We ran PBE0-D3(BJ) on the gas-phase reaction BCl2(NHEt) → BCl2 + NHEt (remark: not checked against measurements) and found that its bond dissociation enthalpy at 298 K is 531.4 kJ/mol and its ΔS(298 K, 1 bar) for the reaction is 180 J/(mol K).

We ran ωB97M-V/SMD//B3LYP-D4 on the third intermediate in the aqueous cleavage of the Ti-O bond of Ti(OH)3-OTi(OH)3 (a cluster model of TiO2) by HF2⁻ (3 further explicit waters, etchant at 1 mol/L, a path on which the metal first binds the new group; at this point: with the bond whole and a new group other than water on the metal) and found that its WBI(Ti–O_leaving) is 0.45, its intrinsic atomic orbital (IAO) charge on the Ti center is 1.49 e and its IAO partial charge of the leaving oxygen atom is -0.82 e.